Relaxed structures from a DFT study of interstitial H near the interface of HfO2 on In-terminated InAs(001)

They can include metastable forms and reference structures, such as a clean host or a free molecule. Learned potentials proposed many of the starting structures, and made any amorphous part.

A periodic cell (As40H3Hf42In48O95, charge -1), relaxed in r2SCAN:
228
Lattice="12.2171 0 0 0 12.2171 0 -0.5656 0.4822 28.2393" pbc="T T T"
O 0.862 0.727 0.033
In 12.025 2.748 0.234
In 5.898 3.24 0.204
In 8.612 6.871 0.413
In 9.285 11.889 0.445
In 2.855 0.108 0.71
In 2.751 6.51 0.764
As 10.662 7.952 1.609
As 1.199 4.614 1.711
As 7.365 4.88 1.708
As 10.361 1.604 1.847
As 7.35 10.773 1.785
As 4.557 1.662 1.927
As 4.523 8.019 1.865
As 1.303 10.68 2.016
In 11.895 6.21 3.21
In 2.883 3.224 3.255
In 8.843 3.274 3.275
In 9.014 9.266 3.252
In 5.958 0.088 3.439
In 11.99 0.112 3.361
In 5.885 6.315 3.365
In 2.88 9.261 3.507
As 1.341 1.688 4.806
As 10.43 4.712 4.825
As 4.333 4.766 4.847
As 1.258 7.66 4.839
As 7.439 1.7 4.896
As 7.474 7.799 4.853
As 10.432 10.822 4.87
As 4.409 10.827 4.976
In 12.015 3.193 6.338
In 11.986 9.259 6.348
In 8.944 0.135 6.421
In 2.819 0.164 6.393
In 5.857 3.221 6.377
In 2.791 6.224 6.426
In 8.928 6.234 6.389
In 5.948 9.28 6.444
As 4.318 1.709 7.915
As 10.514 1.656 7.89
As 7.376 4.743 7.919
As 4.362 7.754 7.914
As 10.453 7.758 7.906
As 1.327 10.774 7.873
As 1.246 4.729 7.952
As 7.46 10.802 7.983
In 8.977 3.217 9.367
In 5.836 12.344 9.392
In 11.998 12.273 9.396
In 2.801 3.227 9.47
In 5.856 6.26 9.494
In 11.956 6.29 9.498
In 8.959 9.216 9.531
In 2.847 9.273 9.463
As 7.432 1.663 10.803
As 1.245 1.643 10.905
As 4.272 4.795 11.019
As 10.386 4.772 10.983
As 1.281 7.808 11.034
As 10.62 10.67 10.991
As 4.39 10.792 10.967
As 7.376 7.736 11.084
In 8.917 12.218 12.21
In 5.971 3.255 12.312
In 11.904 3.163 12.404
In 2.791 12.333 12.383
In 2.712 6.288 12.644
In 5.851 9.28 12.644
In 8.854 6.183 12.672
In -0.044 9.326 12.791
As 4.459 1.654 13.675
As 10.197 1.655 13.741
As 7.66 10.748 13.937
As 1.229 4.54 14.049
As 7.234 4.639 14.139
As 10.531 7.638 14.177
As 4.153 7.901 14.154
As 1.484 11.05 14.247
In 5.975 12.344 15.117
In 11.794 0.406 15.319
In 3.197 3.247 15.278
In 8.511 2.745 15.482
In 11.516 5.547 15.515
In 5.891 6.479 15.568
H 7.179 7.714 15.588
In 9.312 9.396 15.703
In 3.226 9.694 15.926
O 11.043 10.767 16.032
O 10.075 4.133 16.13
O 4.012 4.996 16.052
O 5.136 10.798 16.227
O 6.68 1.672 16.438
O 2.755 1.752 16.609
O -0.147 1.985 16.786
H 8.365 9.446 17.14
O 9.412 1.705 17.181
O 1.574 9.255 17.304
O 10.931 8.331 17.602
O 11.793 5.361 17.692
O 5.632 6.373 17.748
O 8.451 6.501 17.718
Hf -0.277 10.101 17.713
Hf 10.715 3.216 17.822
O 4.136 9.038 17.808
Hf 1.472 1.702 18.01
Hf 3.909 5.31 18.024
Hf 5.678 10.354 18.18
Hf 5.848 1.813 18.265
O 4.719 3.373 18.29
O 0.801 11.943 18.276
O 2.296 3.92 18.54
Hf 10.257 6.709 18.521
O 7.531 11.402 18.531
O 4.91 12.285 18.485
O 10.146 10.916 18.628
O 2.307 6.542 18.689
Hf 9.083 0.495 18.787
O 6.907 8.888 19.036
Hf 7.098 6.807 19.055
Hf 2.581 8.672 19.071
O 0.122 3.085 19.199
O 9.766 4.574 19.174
O 7.558 2.026 19.266
Hf 0.791 5.159 19.423
O 10.04 2.106 19.643
O 2.602 1.286 19.671
O 0.471 9.616 19.669
Hf 8.655 9.962 19.707
O 2.911 10.59 19.743
O 9.047 7.792 19.88
O 11.776 6.852 19.991
O 4.374 5.119 20.054
O 7.246 5.055 20.113
Hf 3.494 3.247 20.211
O 4.342 7.923 20.191
O 5.338 10.466 20.245
Hf 8.478 3.486 20.325
O 5.055 1.904 20.416
Hf 1.229 11.505 20.367
Hf 4.238 12.137 20.45
O 11.738 12.524 20.578
O 8.996 11.851 20.747
O 2.146 4.909 20.985
Hf 11.546 2.378 21.098
O 1.851 7.859 21.116
O 10.233 9.547 21.243
Hf -0.042 8.422 21.265
O -0.284 4.534 21.394
Hf 3.476 6.508 21.404
O 6.891 7.304 21.464
Hf 5.623 8.911 21.487
O 7.682 9.77 21.699
O 1.231 2.523 21.825
O 2.65 12.17 21.819
O 5.812 12.356 21.892
O 9.729 3.235 21.994
O 6.982 3.28 22.049
Hf 8.889 7.972 22.017
O 8.891 5.868 22.058
Hf 10.577 11.516 22.074
O 0.412 10.454 22.168
O 3.73 2.923 22.267
Hf 6.918 5.302 22.332
O 5.015 5.616 22.514
Hf 5.508 1.97 22.587
O 11.194 1.173 22.71
O 10.868 7.458 22.657
Hf 10.575 5.104 22.806
O 4.242 8.059 22.778
Hf 1.427 4.466 22.877
Hf 7.163 11.414 23.134
Hf 2.324 1.453 23.205
O 5.591 10.117 23.226
O 2.744 5.88 23.312
O 9.04 12.265 23.415
O 0.099 5.642 23.831
Hf 9.838 1.955 23.969
O 8.611 8.064 23.983
O 10.845 10.626 24.041
O 4.086 1.059 24.092
O 6.698 1.065 24.08
O 11.102 3.52 24.129
O 1.028 0.426 24.347
O 1.892 3.16 24.317
O 6.868 5.354 24.353
Hf 4.538 6.149 24.424
Hf 0.73 10.593 24.353
Hf 4.274 9.261 24.546
O 9.84 5.743 24.682
O 0.394 8.59 24.696
O 2.751 10.581 24.708
Hf 10.601 7.833 24.805
O 8.39 3.034 24.881
O 7.765 10.539 24.95
O 5.771 7.823 25.064
O 3.202 7.655 25.256
O 4.146 4.541 25.418
O 10.636 0.96 25.523
Hf 9.615 11.212 25.644
Hf 11.596 4.814 25.713
Hf 7.484 8.593 25.72
Hf 7.006 1.83 25.934
Hf 8.262 4.88 25.879
O 9.721 9.142 26.045
O 5.059 10.445 26.045
Hf 3.92 12.256 25.986
Hf 1.363 7.375 26.096
O 1.386 5.343 26.179
Hf 0.339 1.002 26.283
Hf 2.543 3.667 26.284
O 11.54 6.824 26.252
O 0.216 11.111 26.312
O 2.43 1.437 26.508
O 8.215 0.495 26.638
O 0.278 3.126 26.565
O 8.106 6.764 26.612
O 5.28 1.272 26.688
O 6.913 3.646 26.962
O 10.042 4.338 26.965
H 2.901 6.715 27.413
O 1.021 8.452 27.741
O 6.928 8.903 27.662
O 10.079 11.184 27.665
O 3.502 11.481 27.844
O 3.377 4.063 27.985
In -0.412 10.011 28.156
In 5.173 10.1 28.208

A periodic cell (As40H3Hf42In48O95, charge -1), relaxed in r2SCAN:
228
Lattice="12.2171 0 0 0 12.2171 0 -0.5656 0.4822 28.2393" pbc="T T T"
O 0.847 0.735 0.038
In 12.023 2.757 0.232
In 5.898 3.262 0.201
In 8.623 6.89 0.402
In 9.3 11.9 0.434
In 2.865 0.133 0.692
In 2.763 6.524 0.76
As 10.669 7.979 1.597
As 1.2 4.636 1.703
As 7.369 4.91 1.698
As 10.359 1.623 1.845
As 7.361 10.796 1.774
As 4.565 1.684 1.918
As 4.53 8.039 1.862
As 1.314 10.711 2.008
In 2.897 3.257 3.237
In 11.91 6.249 3.195
In 9.033 9.304 3.239
In 8.851 3.312 3.261
In 5.978 0.12 3.422
In 12.007 0.148 3.352
In 5.904 6.351 3.361
In 2.896 9.3 3.494
As 1.353 1.735 4.794
As 4.342 4.804 4.832
As 10.436 4.764 4.805
As 1.268 7.706 4.824
As 7.494 7.847 4.843
As 7.442 1.748 4.879
As 10.446 10.866 4.861
As 4.42 10.874 4.959
In 12.038 3.267 6.31
In 12.012 9.316 6.335
In 2.841 0.221 6.376
In 8.963 0.198 6.396
In 5.868 3.27 6.365
In 2.807 6.273 6.402
In 8.949 6.288 6.38
In 5.975 9.345 6.42
As 10.519 1.75 7.848
As 4.327 1.769 7.914
As 1.273 4.786 7.943
As 7.38 4.806 7.901
As 4.384 7.812 7.871
As 10.492 7.805 7.893
As 1.348 10.843 7.858
As 7.467 10.885 7.961
In 12.027 0.18 9.336
In 8.987 3.294 9.346
In 5.858 0.21 9.397
In 2.894 9.337 9.42
In 2.819 3.292 9.479
In 5.851 6.32 9.467
In 12.005 6.354 9.5
In 8.987 9.295 9.468
As 7.429 1.78 10.809
As 1.252 1.725 10.915
As 10.615 10.816 10.881
As 10.398 4.846 10.961
As 4.277 4.879 11.034
As 7.381 7.826 11.008
As 1.353 7.889 11.012
As 4.41 10.854 10.954
In 8.893 12.284 12.17
In 6.002 3.39 12.349
In 11.897 3.249 12.414
In 2.829 12.414 12.368
In 8.936 6.386 12.595
In 5.944 9.394 12.604
In -0.03 9.502 12.622
In 2.737 6.376 12.684
As 4.496 1.732 13.668
As 10.206 1.682 13.713
As 7.726 10.812 13.949
As 10.71 7.783 13.97
As 1.169 4.65 14.088
As 7.396 4.741 14.155
As 4.297 7.971 14.183
As 1.513 11.104 14.207
In 5.985 12.368 15.101
In 3.043 3.184 15.242
In 11.81 0.442 15.303
In 8.524 2.674 15.515
In 5.61 6.111 15.512
In 11.392 5.58 15.568
In 9.528 9.344 15.697
In 3.222 9.74 15.938
O 10.089 3.994 16.13
O 3.909 4.923 16.052
O 11.096 10.814 16.051
O 5.139 10.83 16.22
O 6.692 1.707 16.435
H 10.193 6.59 16.443
O 2.766 1.72 16.63
O -0.108 1.961 16.799
H 8.24 9.272 16.847
O 9.447 1.616 17.194
O 1.571 9.273 17.306
O 5.567 6.367 17.659
O 8.315 6.462 17.728
O 10.859 8.449 17.695
Hf 10.74 3.171 17.847
O 11.832 5.193 17.759
O 4.125 9.062 17.807
Hf -0.264 10.143 17.756
Hf 1.487 1.684 18.051
Hf 3.84 5.306 18.058
Hf 5.682 10.366 18.175
Hf 5.842 1.829 18.268
O 4.715 3.386 18.307
O 0.821 11.948 18.339
Hf 10.201 6.652 18.379
O 7.538 11.37 18.515
O 4.917 12.297 18.492
O 2.288 3.909 18.564
O 10.135 10.928 18.648
O 2.279 6.545 18.701
Hf 9.071 0.481 18.816
O 6.897 8.881 18.995
O 9.723 4.556 19.142
Hf 7.004 6.792 19.065
Hf 2.577 8.679 19.074
O 0.138 3.008 19.25
O 7.555 2.029 19.262
Hf 0.754 5.133 19.46
O 2.644 1.315 19.703
O 10.03 2.094 19.666
O 0.494 9.605 19.685
Hf 8.656 9.921 19.7
O 2.911 10.592 19.764
O 11.744 6.839 19.923
O 8.997 7.758 19.853
O 4.371 5.154 20.037
O 7.203 5.035 20.119
Hf 3.509 3.24 20.226
O 4.333 7.917 20.184
O 5.341 10.462 20.239
Hf 8.471 3.492 20.326
O 5.082 1.908 20.424
Hf 1.227 11.473 20.436
Hf 4.243 12.138 20.455
O 11.728 12.495 20.598
O 8.969 11.816 20.787
O 2.169 4.873 21.011
Hf 11.539 2.346 21.121
O 1.825 7.826 21.121
Hf -0.083 8.354 21.212
O 10.229 9.509 21.229
O -0.287 4.534 21.39
Hf 3.457 6.509 21.417
O 6.858 7.283 21.467
Hf 5.612 8.907 21.488
O 7.671 9.734 21.683
O 2.659 12.161 21.841
O 1.209 2.506 21.872
O 5.812 12.344 21.893
O 9.728 3.219 22.002
O 8.871 5.828 22.046
Hf 8.874 7.928 21.983
O 6.981 3.269 22.068
Hf 10.567 11.485 22.087
O 0.4 10.443 22.181
O 3.734 2.898 22.276
Hf 6.895 5.286 22.338
O 4.988 5.593 22.522
Hf 5.515 1.956 22.597
O 10.854 7.415 22.636
O 11.179 1.137 22.728
Hf 10.562 5.084 22.808
O 4.226 8.058 22.773
Hf 1.423 4.454 22.893
Hf 7.173 11.395 23.113
Hf 2.331 1.447 23.228
O 5.591 10.109 23.222
O 2.728 5.88 23.331
O 9.042 12.238 23.453
O 0.087 5.63 23.835
Hf 9.833 1.942 23.98
O 8.606 8.048 23.96
O 6.707 1.048 24.078
O 4.094 1.05 24.111
O 11.104 3.503 24.133
O 10.838 10.591 24.05
O 1.909 3.157 24.334
O 1.028 0.421 24.358
O 6.853 5.346 24.359
Hf 4.525 6.14 24.434
Hf 0.728 10.582 24.354
Hf 4.27 9.256 24.546
O 9.83 5.732 24.678
O 0.39 8.582 24.695
O 2.746 10.574 24.706
Hf 10.594 7.83 24.789
O 8.385 3.027 24.885
O 7.75 10.522 24.939
O 5.762 7.814 25.057
O 3.196 7.656 25.261
O 4.14 4.541 25.44
O 10.632 0.95 25.533
Hf 9.598 11.198 25.634
Hf 11.589 4.813 25.714
Hf 7.484 8.578 25.702
Hf 6.998 1.819 25.932
Hf 8.253 4.873 25.88
O 9.701 9.126 26.035
O 5.052 10.44 26.044
Hf 3.919 12.246 25.994
Hf 1.354 7.376 26.098
O 1.376 5.345 26.188
O 11.527 6.825 26.244
Hf 0.33 0.994 26.29
Hf 2.532 3.669 26.302
O 0.227 11.105 26.318
O 2.426 1.432 26.534
O 8.209 0.485 26.632
O 0.277 3.127 26.566
O 8.1 6.756 26.611
O 5.279 1.26 26.695
O 6.908 3.638 26.963
O 10.036 4.335 26.967
H 2.907 6.721 27.411
O 6.932 8.908 27.647
O 1.018 8.454 27.742
O 10.078 11.178 27.654
O 3.509 11.478 27.856
O 3.369 4.078 28
In -0.404 10.022 28.159
In 5.185 10.103 28.206

A periodic cell (As40H3Hf42In48O95, charge -1), relaxed in r2SCAN:
228
Lattice="12.2171 0 0 0 12.2171 0 -0.5656 0.4822 28.2393" pbc="T T T"
O 0.892 0.738 0.056
In 5.894 3.26 0.212
In 12.059 2.758 0.264
In 8.628 6.888 0.411
In 9.303 11.911 0.443
In 2.871 0.102 0.751
In 2.779 6.518 0.756
As 10.681 7.967 1.59
As 1.224 4.636 1.706
As 7.376 4.907 1.682
As 10.375 1.621 1.84
As 4.544 8.031 1.85
As 7.369 10.796 1.77
As 4.58 1.673 1.921
As 1.309 10.678 2.019
In 2.913 3.247 3.239
In 8.863 3.315 3.241
In 11.925 6.239 3.193
In 9.046 9.3 3.229
In 12.016 0.137 3.349
In 5.923 6.345 3.35
In 5.996 0.113 3.429
In 2.91 9.276 3.493
As 1.375 1.71 4.774
As 10.459 4.741 4.787
As 4.369 4.796 4.813
As 1.29 7.682 4.816
As 7.512 7.836 4.822
As 10.462 10.852 4.848
As 7.47 1.746 4.856
As 4.43 10.856 4.939
In 5.885 3.249 6.34
In 12.062 3.236 6.291
In 8.988 6.286 6.346
In 12.034 9.301 6.316
In 2.856 0.197 6.365
In 8.982 0.195 6.373
In 2.838 6.255 6.391
In 5.982 9.326 6.398
As 10.566 1.702 7.84
As 7.416 4.791 7.849
As 1.369 10.814 7.847
As 4.355 1.743 7.885
As 1.314 4.746 7.906
As 4.394 7.806 7.87
As 10.515 7.797 7.874
As 7.472 10.885 7.91
In 9.014 3.27 9.276
In 5.867 0.174 9.365
In 2.845 3.251 9.447
In -0.141 6.348 9.432
In 5.887 6.285 9.411
In 2.886 9.312 9.439
In 9.014 9.335 9.406
In -0.175 12.324 9.359
As 7.497 1.72 10.745
As 1.29 1.675 10.896
As 10.488 4.79 10.883
As 7.393 7.853 10.945
As 10.659 10.719 10.937
As 4.321 4.85 10.981
As 1.344 7.86 11.044
As 4.424 10.841 10.956
In 9.001 12.3 12.141
In 6.01 3.291 12.214
In 9.181 6.552 12.319
In 11.965 3.212 12.395
In 2.834 12.376 12.401
In 2.802 6.35 12.64
In 5.956 9.376 12.591
In 0.008 9.421 12.776
As 4.517 1.724 13.667
As 10.238 1.711 13.735
As 7.724 10.865 13.884
As 1.232 4.633 14.039
H 8.271 5.348 14.007
As 10.608 7.703 14.206
As 4.276 8.016 14.179
As 1.536 11.105 14.295
As 7.079 4.458 14.382
In 5.987 12.37 15.122
In 3.069 3.187 15.238
In 11.841 0.466 15.33
In 11.445 5.489 15.528
In 8.526 2.581 15.566
In 5.514 6.206 15.57
In 9.355 9.546 15.633
In 3.239 9.784 15.974
O 3.868 4.94 16.104
O 11.043 10.837 16.065
O 9.985 4.1 16.183
O 5.22 10.813 16.251
O 6.682 1.627 16.516
O 2.734 1.725 16.622
O -0.137 2.063 16.796
H 8.225 9.337 16.927
O 9.465 1.619 17.236
O 1.553 9.261 17.337
O 10.902 8.343 17.6
O 11.752 5.34 17.721
O 5.573 6.361 17.721
O 8.41 6.531 17.685
Hf -0.292 10.104 17.738
O 4.12 9.077 17.834
Hf 10.688 3.216 17.87
Hf 1.451 1.71 18.03
Hf 3.842 5.279 18.111
Hf 5.688 10.366 18.199
Hf 5.821 1.809 18.323
O 4.677 3.356 18.322
O 0.772 11.96 18.294
Hf 10.224 6.719 18.512
O 4.886 12.278 18.524
O 2.252 3.908 18.584
O 7.527 11.394 18.585
O 2.273 6.536 18.729
O 10.113 10.885 18.665
Hf 9.079 0.48 18.865
Hf 7.064 6.803 19.036
O 6.905 8.88 19.026
Hf 2.56 8.68 19.091
O 0.09 3.082 19.239
O 9.729 4.594 19.196
O 7.545 2.028 19.304
Hf 0.738 5.16 19.465
O 2.572 1.273 19.695
O 10.011 2.129 19.688
O 0.44 9.63 19.69
Hf 8.631 9.946 19.753
O 2.882 10.583 19.786
O 9.02 7.776 19.885
O 11.746 6.866 19.991
O 4.334 5.093 20.092
O 7.206 5.064 20.104
O 4.331 7.902 20.196
Hf 3.429 3.213 20.276
O 5.323 10.45 20.268
Hf 8.452 3.504 20.36
Hf 1.206 11.523 20.391
O 5.015 1.896 20.453
Hf 4.22 12.115 20.485
O 11.698 12.525 20.587
O 8.973 11.841 20.811
O 2.11 4.927 21.016
Hf 11.527 2.38 21.131
O 1.828 7.873 21.13
Hf -0.068 8.428 21.28
O 10.212 9.535 21.27
O -0.309 4.538 21.412
Hf 3.442 6.516 21.429
O 6.871 7.298 21.479
Hf 5.603 8.9 21.509
O 7.663 9.751 21.713
O 1.241 2.533 21.819
O 2.628 12.177 21.845
O 5.807 12.351 21.902
O 9.713 3.231 22.027
Hf 8.869 7.949 22.031
O 6.956 3.289 22.056
O 8.864 5.844 22.057
Hf 10.573 11.511 22.114
O 0.392 10.465 22.181
O 3.721 2.943 22.311
Hf 6.885 5.306 22.352
O 4.985 5.634 22.532
Hf 5.493 1.963 22.609
O 11.199 1.169 22.738
O 10.847 7.44 22.66
Hf 10.551 5.103 22.828
O 4.209 8.076 22.786
Hf 1.403 4.479 22.908
Hf 7.165 11.412 23.139
Hf 2.309 1.462 23.236
O 5.587 10.119 23.238
O 2.719 5.891 23.339
O 9.043 12.266 23.458
O 0.076 5.657 23.851
Hf 9.843 1.956 24.003
O 8.599 8.057 23.988
O 4.08 1.057 24.093
O 6.695 1.065 24.083
O 11.11 3.521 24.141
O 10.844 10.622 24.064
O 1.87 3.166 24.332
O 1.016 0.427 24.363
O 6.844 5.355 24.363
Hf 4.522 6.151 24.448
Hf 0.73 10.594 24.379
Hf 4.269 9.267 24.562
O 9.824 5.744 24.692
O 0.384 8.588 24.696
O 2.749 10.59 24.72
Hf 10.591 7.834 24.817
O 8.386 3.039 24.885
O 7.754 10.538 24.951
O 5.759 7.823 25.069
O 3.194 7.664 25.267
O 4.133 4.537 25.429
O 10.643 0.962 25.55
Hf 11.58 4.819 25.734
Hf 7.473 8.597 25.727
Hf 9.603 11.215 25.654
Hf 7 1.832 25.939
Hf 8.252 4.881 25.899
O 9.705 9.143 26.048
Hf 3.914 12.256 26.001
Hf 1.354 7.375 26.102
O 5.059 10.447 26.054
O 1.371 5.344 26.191
Hf 0.345 1 26.312
Hf 2.532 3.669 26.304
O 11.525 6.831 26.266
O 0.235 11.108 26.33
O 2.43 1.451 26.496
O 8.214 0.498 26.633
O 0.266 3.129 26.579
O 8.099 6.77 26.61
O 5.278 1.271 26.686
O 6.905 3.646 26.964
O 10.022 4.349 26.972
H 2.907 6.716 27.399
O 1.03 8.455 27.739
O 6.937 8.915 27.663
O 10.088 11.194 27.663
O 3.501 11.491 27.851
O 3.368 4.081 27.996
In -0.407 10.01 28.171
In 5.182 10.111 28.218

A periodic cell (As40H3Hf42In48O95, charge -1), relaxed in r2SCAN:
228
Lattice="12.2171 0 0 0 12.2171 0 -0.5656 0.4822 28.2393" pbc="T T T"
O 0.877 0.744 0.035
In 12.048 2.765 0.242
In 5.908 3.274 0.209
In 8.63 6.894 0.398
In 9.306 11.915 0.431
In 2.872 0.122 0.717
In 2.775 6.528 0.747
As 10.678 7.979 1.589
As 1.22 4.641 1.696
As 7.385 4.913 1.695
As 10.374 1.629 1.839
As 7.369 10.803 1.762
As 4.575 1.687 1.913
As 4.541 8.039 1.851
As 1.316 10.702 2.015
In 2.907 3.256 3.241
In 11.923 6.247 3.189
In 9.039 9.308 3.232
In 8.866 3.314 3.263
In 5.99 0.122 3.419
In 12.013 0.148 3.357
In 5.915 6.352 3.36
In 2.907 9.288 3.496
As 1.367 1.729 4.791
As 4.356 4.801 4.826
As 10.456 4.762 4.799
As 1.283 7.69 4.818
As 7.506 7.848 4.834
As 7.46 1.741 4.871
As 4.434 10.868 4.947
As 10.453 10.86 4.854
In 12.047 3.254 6.314
In 12.02 9.302 6.324
In 2.855 0.206 6.372
In 8.974 0.191 6.399
In 5.884 3.263 6.357
In 2.82 6.261 6.409
In 8.975 6.297 6.371
In 5.979 9.336 6.42
As 1.364 10.814 7.838
As 10.54 1.726 7.851
As 4.349 1.751 7.897
As 1.275 4.778 7.94
As 7.411 4.8 7.868
As 4.391 7.807 7.873
As 10.501 7.814 7.898
As 7.481 10.868 7.955
In 9.018 3.303 9.33
In -0.171 12.351 9.332
In 5.871 0.187 9.389
In 5.901 6.32 9.438
In 2.877 9.309 9.434
In 2.821 3.259 9.455
In 12.017 6.36 9.505
In 8.998 9.301 9.494
As 7.458 1.77 10.771
As 1.263 1.682 10.89
As 4.311 4.863 10.948
As 4.415 10.832 10.94
As 10.639 10.799 10.927
As 10.421 4.838 10.957
As 7.439 7.779 11.02
As 1.346 7.877 11.046
In 8.978 12.371 12.173
In 5.99 3.36 12.278
In -0.223 3.302 12.397
In 2.821 12.377 12.362
In 2.738 6.254 12.629
In 5.943 9.333 12.551
In 9.014 6.358 12.663
In -0.099 9.408 12.719
As 4.48 1.73 13.634
As 10.235 1.794 13.758
As 7.672 10.885 13.852
As 1.137 4.715 14.09
As 7.371 4.688 14.089
As 4.281 7.947 14.125
As 10.69 7.723 14.184
As 1.487 11.099 14.218
In 2.981 3.225 15.131
In 5.916 12.364 15.069
In 11.802 0.491 15.333
In 5.588 6.078 15.427
In 8.406 2.59 15.515
In 9.377 9.548 15.485
In 3.224 9.718 15.9
In 0.665 6.894 16
O 3.918 4.906 16.051
O 11.056 10.851 16.054
O 5.141 10.812 16.205
O 6.678 1.651 16.444
O 2.72 1.771 16.566
O 9.368 4.137 16.62
O -0.135 2.141 16.774
H 8.915 4.99 16.816
H 8.347 9.335 16.869
O 9.538 1.559 17.156
O 1.578 9.32 17.32
O 5.646 6.327 17.624
O 8.486 6.438 17.644
O 11.051 8.299 17.606
Hf -0.295 10.148 17.733
O 11.737 5.282 17.783
O 4.126 9.054 17.796
Hf 10.705 3.224 17.895
Hf 1.474 1.743 17.998
Hf 3.871 5.313 18.038
Hf 5.68 10.358 18.151
Hf 5.84 1.828 18.279
O 4.709 3.385 18.301
O 0.775 11.996 18.281
O 2.281 3.932 18.546
Hf 10.31 6.692 18.514
O 7.539 11.384 18.517
O 4.915 12.292 18.476
O 10.128 10.863 18.645
O 2.28 6.559 18.694
Hf 9.091 0.481 18.78
Hf 7.105 6.785 18.97
O 6.912 8.866 18.953
Hf 2.582 8.701 19.08
O 7.581 2.043 19.223
O 0.13 3.061 19.256
O 9.795 4.618 19.315
Hf 0.753 5.134 19.46
O 10.034 2.129 19.627
O 2.619 1.322 19.658
O 0.472 9.645 19.68
Hf 8.624 9.951 19.715
O 2.905 10.617 19.742
O 9.024 7.778 19.831
O 4.363 5.151 20.027
O 11.782 6.871 20.004
O 7.218 5.065 20.068
Hf 3.497 3.248 20.211
O 4.33 7.932 20.176
O 5.346 10.459 20.221
Hf 8.467 3.505 20.341
O 5.073 1.908 20.405
Hf 1.22 11.532 20.377
Hf 4.244 12.136 20.439
O 11.708 12.524 20.573
O 8.986 11.845 20.76
O 2.161 4.894 21.002
Hf 11.538 2.37 21.122
O 1.85 7.883 21.122
O 10.22 9.528 21.241
Hf -0.047 8.44 21.274
O -0.278 4.54 21.409
Hf 3.456 6.521 21.402
O 6.877 7.302 21.447
Hf 5.614 8.907 21.48
O 7.669 9.755 21.68
O 1.216 2.518 21.849
O 2.652 12.188 21.808
O 5.812 12.354 21.88
O 9.726 3.219 22.007
O 6.974 3.295 22.033
O 8.874 5.848 22.04
Hf 8.882 7.949 21.995
Hf 10.566 11.508 22.08
O 0.403 10.475 22.168
O 3.736 2.913 22.257
Hf 6.894 5.316 22.321
O 4.987 5.611 22.502
Hf 5.512 1.966 22.583
O 10.859 7.444 22.643
O 11.193 1.153 22.724
Hf 10.565 5.102 22.805
O 4.236 8.062 22.768
Hf 1.422 4.472 22.889
Hf 7.164 11.413 23.125
Hf 2.33 1.459 23.215
O 5.587 10.121 23.211
O 2.726 5.901 23.315
O 9.041 12.258 23.429
O 0.088 5.648 23.834
Hf 9.841 1.955 23.979
O 8.604 8.069 23.955
O 10.841 10.614 24.045
O 4.098 1.06 24.084
O 6.707 1.068 24.065
O 11.106 3.52 24.129
O 1.031 0.435 24.35
O 1.908 3.168 24.32
O 6.855 5.365 24.334
Hf 4.528 6.158 24.418
Hf 0.729 10.603 24.362
Hf 4.273 9.27 24.541
O 9.832 5.751 24.671
O 0.392 8.595 24.678
O 2.75 10.591 24.695
Hf 10.595 7.843 24.791
O 8.386 3.042 24.868
O 7.752 10.542 24.939
O 5.764 7.828 25.052
O 3.197 7.67 25.246
O 4.14 4.554 25.413
O 10.643 0.96 25.528
Hf 9.604 11.214 25.637
Hf 11.588 4.827 25.713
Hf 7.48 8.595 25.707
Hf 7.003 1.836 25.925
Hf 8.258 4.886 25.873
O 9.7 9.142 26.031
O 5.055 10.449 26.038
Hf 3.917 12.259 25.985
Hf 1.358 7.385 26.088
O 1.378 5.354 26.18
O 11.531 6.84 26.242
Hf 0.344 1.011 26.29
Hf 2.542 3.682 26.29
O 0.235 11.118 26.315
O 2.434 1.454 26.501
O 8.218 0.504 26.622
O 0.274 3.138 26.561
O 8.1 6.769 26.598
O 5.284 1.267 26.675
O 6.909 3.652 26.95
O 10.028 4.352 26.953
H 2.911 6.732 27.392
O 6.935 8.916 27.645
O 10.087 11.193 27.649
O 1.028 8.465 27.728
O 3.506 11.493 27.841
O 3.386 4.092 27.98
In -0.4 10.027 28.163
In 5.184 10.114 28.204
